Calculated properties

Na2MnTiS4 [P2/m]
functional: HSE06
calculated band gap: 0.00 eV

tetragonal KBaAmO$_{4}$ [I4mm]
functional: HSE06
calculated least direct gap: 3.11 eV